Computed values

(101) surface of α-cristobalite SiO2 with 4.9 Q³ silanols per nm², reaction O-H* + O-Mg(C5H5)* → (O)2Mg* + CpH (later ligand exchange; following O-H* + MgCp2 → O-Mg(C5H5)* + CpH; the grafted Mg is bonded to one O and one OH of the surface), 1.63 nm² cell; RPBE//r2SCAN+rVV10 (remark: r2SCAN+rVV10 missed its lab check on barriers; a lower path may exist; may be largely strain); energy barrier: 0.52 eV; E_a,rev (from adsorbed products): 0.45 eV; overall energy barrier including desorption (largest rise from any state to a subsequent one): 0.52 eV